Simulation summary

reaction Mo((CH3)3CN)2(N(CH3)2)2(g) → Mo(s) + 2 CH3C(CH2)CH3(g) + 2 CH3NCH2(g) + 2 H2(g) + N2(g) | rev-vdW-DF2 (remark: this method missed its lab check, putting depositions too far uphill) | reaction energy (electronic) 3.97 eV | Gibbs free energy change at 200 °C for gaseous reactants and products each at 1 bar -1.03 eV | Gibbs free energy change at 300 °C for gaseous reactants and products each at 1 bar -1.92 eV | Gibbs free energy change at 400 °C for gaseous reactants and products each at 1 bar -2.80 eV